DFT results

LAK gives a neutral vacant nitrogen site in C$_{2}$I$_{3}$N$_{2}$Rb [No. 59] (32 atoms per supercell) a net spin moment of the cell of 1 μB.
LDA predicts that a neutral vacant iodine site (site 1 of 6) in AlI$_{4}$In [No. 11] (24 atoms per supercell) has a net spin moment of the cell of 1.004 μB and a largest spin moment on one atom of 0.127 μB.